Simulation summary

1. orthorhombic Sc7Te (Cmcm, orthorhombic): r2SCAN mean Bader charge (Sc) 0.33 e, mean Bader charge (Te) -1.88 e
2. rhombohedral Rh3Tl2KF12 (R-3m, rhombohedral): r2SCAN mean Bader charge (K) 0.91 e, mean Bader charge (Tl) 0.92 e, mean Bader charge (Rh) 1.69 e, mean Bader charge (F) -0.65 e
3. orthorhombic AgCu2Ca6 (Immm, orthorhombic): r2SCAN mean Bader charge (Cu) -1.83 e, mean Bader charge (Ag) -2.29 e
4. tetragonal Pt2RhNi9 (P4/mmm, tetragonal): r2SCAN mean Bader charge (Ni) 0.19 e, mean Bader charge (Rh) -0.32 e, mean Bader charge (Pt) -0.70 e
5. tetragonal PtHfSr (P4/nmm, tetragonal): r2SCAN mean Bader charge (Sr) 1.29 e, mean Bader charge (Hf) 1.44 e, mean Bader charge (Pt) -2.72 e
6. C13H7F4N (P21): r²SCAN+rVV10 mean Bader charge (C) 0.26 e, mean Bader charge (H) 0.10 e, mean Bader charge (N) -1.27 e, mean Bader charge (F) -0.69 e
7. Sc6RuTe2 (P-62m): r2SCAN mean Bader charge (Sc) 1.25 e, mean Bader charge (Ru) -3.73 e, mean Bader charge (Te) -1.90 e
8. monoclinic Tl5Ag3P4S12 (C2/c, monoclinic): r²SCAN+rVV10 mean Bader charge (Tl) 0.66 e, mean Bader charge (Ag) 0.40 e, mean Bader charge (P) 1.32 e, mean Bader charge (S) -0.82 e